Formula  System  Method  Remark  Highest occupied level of the slab (before the step, relative to vacuum) [eV]  Lowest unoccupied level of the slab (before the step, relative to vacuum) [eV]  Change in the cell's outward dipole (with the products adsorbed, from the surface before the step) [e Å]
pristine amorphous InGaZnO4  etch step *GaBr2 + HBr(g) → *GaBr2-Br + H (on 1 Br) (HBr splitting its H-Br bond; once the site has reacted with 2 HBr), at a site with one Ga that starts bonded to O at 1.86, O at 1.96, O at 2.01, O at 2.03 and Br at 2.36 Å, 1.16 nm² cell  r2SCAN+rVV10  one patch of a glass that a learned potential made; the reference surface relaxed to a lower form; the site starts with other ligands than the equation's  -6.82  -5.08  0.11